Calculated properties

Ta on Zn's site in Zn2SnO4 (P4122) (on the 4a site with 6 O neighbours at a mean 2.13 Å) was studied in r²SCAN, where its d_min(Ta–O), q = +3 equals 1.91 Å, its tantalum displacement from the lattice site in the +3 charge state equals 0.07 Å, its d_min(Ta–O), q = +2 equals 2.00 Å and its tantalum displacement from the lattice site in the +2 charge state equals 0.01 Å.

Within HSE06, the tantalum interstitial (Ta(i)) in YAG (Y3Al5O12) is found to have a d_min(Ta–O), q = 0 of 1.92 Å.